Computed values

Compound, Space group, Method, Result
MoB3P5, P3m1, DFT-r2SCAN, shear modulus 138.5 GPa; Young's modulus 324 GPa
TlHgO, C2/m, r2SCAN+rVV10, net moment 0.00 μB/atom